Simulation summary

low-density a-InGaZnO4 (ρ = 4.75 g/cm³), O atom (bonded to 2 In and 1 Zn; 2.67 Å from the defect) at interstitial H (charge -1; as a hydroxyl; nearest metals Zn at 2.6 Å, In at 2.7 Å, Ga at 2.7 Å, Zn at 2.8 Å and Ga at 2.9 Å); HSE06 on r2SCAN geometries (remark: such values missed their lab check; a learned potential made the glass; metals trap two of the electrons, and in HSE06 such forms are almost never as stable as charge +1; includes a lasting rearrangement of the glass); ¹⁷O C_Q 5.59 MHz
amorphous In-Ga-Zn oxide (In:Ga:Zn = 1:1:2), O atom (bonded to 1 In and 3 Zn; 3.07 Å from the defect) at interstitial H (charge -1; as a hydroxyl; nearest metals Zn at 2.3 Å, Zn at 2.4 Å, In at 2.5 Å, Ga at 2.6 Å and Ga at 2.8 Å); r2SCAN (remark: such values missed their lab check; a learned potential made the glass; it may ionize in a larger cell; metals trap two of the electrons, and in HSE06 such forms are almost never as stable as charge +1); ¹⁷O C_Q 1.94 MHz; quadrupolar asymmetry 0.41
a-In–Ga–Zn–O with cation ratio In:Ga:Zn = 1:2:1, O atom (bonded to 1 In, 2 Ga and 1 Zn; 3.94 Å from the defect) at interstitial H (charge -1; as a hydroxyl; nearest metals Zn at 2.5 Å, Zn at 2.5 Å, Zn at 2.5 Å, Ga at 3.2 Å and Ga at 3.2 Å); HSE06 on r2SCAN geometries (remark: such values missed their lab check; a learned potential made the glass; metals trap two of the electrons, and in HSE06 such forms are almost never as stable as charge +1; includes a lasting rearrangement of the glass); ¹⁷O C_Q 2.67 MHz
a-In–Ga–Zn–O with cation ratio In:Ga:Zn = 3:2:1, O atom (bonded to 3 Ga at 1.86 to 1.88 Å), quenched sample no. 2, free of defects; HSE06 on r2SCAN geometries (remark: such values missed their lab check; a learned potential made the glass); ¹⁷O C_Q 4.35 MHz